Computed values

| Formula | Space group | Case | Method | Remark | Result | experiment |
|---|---|---|---|---|---|---|
| V3S4 (trivanadium tetrasulfide) | No. 176 | (0001) surface, d_slab = 8.0 Å | PET-OMat-S (machine-learned potential) | - | specific surface energy 0.8 J m-2 | - |
| LiCoO2 (lithium cobalt oxide) | No. 123 | (1 1 0) surface, d_slab = 6.3 Å | DFT-PBE | - | mean nearest-neighbour distance 1.893 Å; slab thickness between the outermost nuclei 4.601 Å; closest atom–atom distance 1.888 Å | - |
| ZrNi4Sn | F-43m | Ga substituting for Sn, 1 in 4 | DFT-PBEsol | - | DOS within ~0.4 eV of E_F 0.865 states/eV per atom | - |
| ScAl3N4 | Cm | (010) surface, 4.8 Å film | DFT (LDA) | - | E_vac − E_CBM 3.1 eV | - |
| SnPtS4 | C2/m | sheet, 2 layers | MS2 | - | E_vac − E_CBM 4.9 eV | - |
| PdTeSe | No. 156 | - | DFT-PBEsol | - | DOS within ~0.4 eV of E_F 0.439 states/eV per atom | - |
| MnVC2 | No. 187 | - | DFT (LDA) | doubtful | average Fermi velocity 2.390 10⁵ m/s | - |
| GdY2Fe9 | R3m | - | SevenNet-0 (machine-learned potential) | - | Hill shear modulus 34.80 GPa; VRH-averaged elastic modulus E 92.37 GPa; maximum phonon frequency at Γ (simulation cell) 305.2 cm⁻¹; VRH Poisson's ratio 0.327; longitudinal wave velocity of the polycrystalline aggregate 4.220 km/s; transverse sound velocity v_t of the polycrystalline aggregate 2.139 km/s | - |
| KInS2 | No. 166 | - | DFT-PBEsol | - | enthalpy of formation -0.9 eV atom⁻¹ | - |
| InAlS3 | R3c | - | SevenNet-0 (machine-learned potential) | - | Hill shear modulus 30.38 GPa; VRH-averaged elastic modulus E 80.43 GPa; elastic constant C11 128.5 GPa; elastic constant C12 68.74 GPa; elastic constant C13 46.32 GPa; elastic constant C33 111.0 GPa | - |
| HfPdSi | No. 62 | (0 1 0) surface, d_slab = 5.8 Å | DFT-PBEsol | - | mean nearest-neighbour distance 2.527 Å; slab thickness between the outermost nuclei 4.044 Å; closest atom–atom distance 2.363 Å | - |
| BaNi2P2 | No. 139 | (1 0 1) surface, d_slab = 3.8 Å | DFT-PBE | - | specific surface energy 0.7 J m-2 | - |
| SnGe2SeTe2 | P3m1 | Cl substituting for Se, 1 in 4 | r²SCAN+rVV10 | doubtful: it includes the strain energy of another functional's geometry | substitution energy E_sub 0.3 eV | - |
| cotunnite (lead chloride) | No. 62 | - | HSE06@PBE | - | computed direct gap E_g,dir 4.965 eV | band gap 4.88 eV (orthorhombic, 298 K) |
| InGaSeTe | R3m | - | PBE+D3(BJ) | without LO-TO splitting | maximum zone-center phonon frequency (no LO-TO splitting) 251 cm⁻¹ | - |
| ilmenite zinc metastannate | - | (0001) surface, d_slab = 4.8 Å | DFT-PBE | - | ionization potential (IP) 6.7 eV | - |